When a Zn atom (bonded to 4 O; 3.31 Å from the defect) at an O vacancy with one H 2.3 Å away (charge -1; as H on metal; the missing O was bonded to 1 In and 4 Zn; the metals nearest to the vacant site are Zn at 1.5 Å, Zn at 1.7 Å, Zn at 2.0 Å, Zn at 2.4 Å and In at 2.4 Å) in amorphous In-Zn oxide (In:Zn = 1:5) is calculated with r2SCAN (remark: such values missed their lab check; a learned potential made the glass; it may ionize in a larger cell; metals trap two of the electrons, and in HSE06 such forms are almost never as stable as charge +1), the QCC C_Q for Zn-67 is -10.8 MHz and the asymmetry parameter η of the electric field gradient tensor is 0.46.